Computed values

We ran GGA-PBEsol on Nb$_2$Ge$_3$ [I4/mmm] (lattice fixed to that of W$_2$Ge$_3$) and found that its c-axis resistivity–mean free path product is 11.30 10⁻¹⁶ Ω m². When MoCu$_4$ [I4/m] is calculated with r²SCAN, the c-axis resistivity–mean free path product is 11.39 10⁻¹⁶ Ω m². When AlB2-type ScB$_2$ is calculated with r2SCAN+D3(BJ), the c-axis resistivity–mean free path product is 12.01 10⁻¹⁶ Ω m². When SrAlAgSn$_2$ [I-4m2] is calculated with GGA-PBEsol, the c-axis resistivity–mean free path product is 32.52 10⁻¹⁶ Ω m². We ran r²SCAN on Ga2Al [P4/mmm] and found that its c-axis resistivity–mean free path product is 6.361 10⁻¹⁶ Ω m². We ran r²SCAN on Ti4GeSi [I422] and found that its c-axis resistivity–mean free path product is 12.07 10⁻¹⁶ Ω m². When MgAg$_2$Sn [P4/mmm] is calculated with r²SCAN, the c-axis resistivity–mean free path product is 9.992 10⁻¹⁶ Ω m². We ran r²SCAN on HfTiNbC$_3$ [I4mm] and found that its c-axis resistivity–mean free path product is 12.13 10⁻¹⁶ Ω m².